HSE gives a Si-on-Al substitution paired with a N-on-O substitution in corundum (Al2O3) (charge +1, spin 1/2, about C1 symmetry, nucleus: O with 1 Si at 1.77 Å and 3 Al at 1.91 to 2.09 Å, 2.7 Å from the atom with the most spin) a Np↑ − Np↓ in the atom's PAW sphere of 0.013 electrons. PBEsol on HSE06 geometries predicts that a missing O atom paired with a P-on-Si substitution in hafnon (HfSiO4) (charge 0, spin 1/2, about Cs symmetry, nucleus: O with 1 Si at 1.63 Å and 2 Hf at 2.13 to 2.26 Å, 5.68 Å from the atom with the most spin) (remark: this charge is never the stable one) has a ¹⁷O Fermi contact term of -21.9 MHz, a ¹⁷O anisotropic HFCC A_aniso (A∥ = A_iso + 2A_aniso) of -1.03 MHz, a CQ(¹⁷O) of -2.76 MHz and an integrated spin magnetization in the atom's Voronoi volume of 0.011 electrons.